First-principles data

## vacuum-separated Hf0.5Zr0.5O2 (001) slab containing 6 cation layers and constructed from the monoclinic structure (space group P21/c), Hf and Zr in alternate planes, 2×1 cell, bare, doped with 1 Zn for Hf and 1 O vacancy per 53 Å² cell, dopants in the outermost cation layer at the face with the lower vacuum level before doping
r²SCAN+rVV10 results
remark: not checked against measurements
energy of solution with wurtzite ZnO as reactant and monoclinic HfO2 as product: -0.281 eV per Zn
doping-induced change in the vacuum-level step (face with the higher undoped vacuum level minus face with the lower): 0.04 eV